Simulation summary

Within r²SCAN with a full core hole, an O atom (of a hydroxyl; neighbours Zn at 2.00 Å (which has 4 O), In at 2.16 Å (5 O), In at 2.60 Å (6 O); H at 0.977 Å; 0.98 Å from the defect) at interstitial H (charge +1; as a hydroxyl; nearest metals Zn at 2.3 Å, In at 2.5 Å, Zn at 2.8 Å, In at 2.9 Å and Zn at 3.1 Å) in non-crystalline InGaZnO4 formed by cooling at 270 kelvin per picosecond (1 eV broadening applied, energy calibrant: measured ZnO peak) (remark: not checked against measurements; a learned potential made the glass) is found to have a peak cross-section of the O K-edge absorption (1st of 2 peaks) of 1.43 Mb and a peak cross-section of the O K-edge absorption (2nd of 2 peaks) of 0.91 Mb.